First-principles data

* an O vacancy near the interface of Al2O3 on GaN(0001), 1.1 Å into the amorphous Al2O3 from interface 1, the Ga face, (0001), of GaN against Al2O3, at a site bonded to 2 Al + 1 Ga: DFT-HSE06 (remark: one site in one model; a metastable level; includes a wider rearrangement of the stack; not converged with the cell's size; a lower structure may be missing; this method missed its lab check; includes rebonding) trap energy ET − Ev in GaN band-edge reference, vertical transition +2 → +1 3.56 eV, E_relax after vertical transition (+2 → +1) 1.01 eV, trap energy ET − Ev in GaN band-edge reference, vertical transition +1 → +2 1.10 eV, E_relax after vertical transition (+1 → +2) 1.46 eV, total mass-weighted displacement, +2/+1 5.2 amu^½ Å
* a Ga dangling bond (backed by three N) near the interface of SiO2 on the polar faces of GaN, 0.6 Å into the GaN from interface 1, the Ga face, (0001), of GaN against SiO2: DFT-HSE06 (remark: one site in one model; one charge is only metastable; this method failed its lab check on Si and SiC) trap energy ET − Ev in GaN band-edge reference, vertical transition -1 → 0 2.72 eV, E_relax after vertical transition (-1 → 0) 0.85 eV, total mass-weighted displacement, 0/-1 2.9 amu^½ Å
* N vacancy near the interface of Si₃N₄ on polar GaN surfaces, 6.0 Å into GaN from interface 2, N-polarity (0001̄) face of GaN touching Si₃N₄, 4 bonds to Ga: DFT-HSE06 (remark: one site in one model; a metastable level; this method missed its lab check) trap energy ET − Ev in GaN band-edge reference, vertical transition +3 → +2 1.31 eV, E_relax after vertical transition (+3 → +2) 0.90 eV, total mass-weighted displacement, +3/+2 3.9 amu^½ Å
* single nitrogen vacancy near the interface of fully strained Al₀.₂₅Ga₀.₇₅N on (0001)-oriented GaN, 4.1 Å into the Al0.25Ga0.75N from interface 2, the N face, (000-1), of GaN against Al0.25Ga0.75N, at a site bonded to 1 Al + 3 Ga: DFT-HSE06 (remark: one site in one model; a metastable level; this method missed its lab check) trap energy ET − Ev in GaN band-edge reference, vertical transition +3 → +2 1.48 eV, E_relax after vertical transition (+3 → +2) 1.02 eV, trap energy ET − Ev in GaN band-edge reference, vertical transition +2 → +3 -0.36 eV, E_relax after vertical transition (+2 → +3) 0.82 eV, total mass-weighted displacement, +3/+2 3.9 amu^½ Å